DFT results

rhombohedral barium titanate, interstitial nickel
functional: HSE
remark: further charges may be stable
charge-state transition level (3+/2+) referenced to the VBM: 0.74 eV
charge-state transition level (3+/2+) under the CBM: 3.46 eV
charge-state transition level (2+/+) referenced to the VBM: 2.80 eV
charge-state transition level (2+/+) under the CBM: 1.40 eV

Ba2CaC6O6N6 (R-3), Si on N's site
functional: DD-RSH-CAM
remark: further charges may be stable
charge-state transition level (3+/2+) referenced to the VBM: 1.60 eV
charge-state transition level (3+/2+) under the CBM: 6.21 eV
charge-state transition level (2+/+) referenced to the VBM: 3.10 eV
charge-state transition level (2+/+) under the CBM: 4.71 eV
charge-state transition level (+/0) referenced to the VBM: 4.11 eV
charge-state transition level (+/0) under the CBM: 3.70 eV

C15H15NSe2 (P-1), C vacancy, site 2i at 0.19 0.49 0.4
functional: DD-RSH-CAM
charge-state transition level (2+/0) referenced to the VBM: 1.30 eV
charge-state transition level (2+/0) under the CBM: 4.03 eV

pyrochlore thulium titanate, niobium substitutional on titanium
functional: DD-RSH-CAM
remark: 4f levels left out
charge-state transition level (+/0) referenced to the VBM: 4.15 eV
charge-state transition level (+/0) under the CBM: 1.30 eV

Zn2AlO2N (Cmc21), N vacancy
functional: HSE
charge-state transition level (3+/+) referenced to the VBM: 0.96 eV
charge-state transition level (3+/+) under the CBM: 2.35 eV

Suzuki phase Na6CdCl8, indium substitutional on cadmium
functional: r2SCAN with HSE06 band edges
remark: further charges may be stable
charge-state transition level (+/−) referenced to the VBM: 3.80 eV
charge-state transition level (+/−) under the CBM: 1.80 eV

Bi3SbO7 (P-1), fluorine substitutional on oxygen, Wyckoff position 2i (0.47, 0.38, 0.18)
functional: HSE
charge-state transition level (+/−) referenced to the VBM: 2.96 eV
charge-state transition level (+/−) under the CBM: 0.57 eV

Sc4C3 (I-43d), interstitial hydrogen
functional: r2SCAN with HSE06 band edges
charge-state transition level (+/−) referenced to the VBM: 0.34 eV
charge-state transition level (+/−) under the CBM: 0.67 eV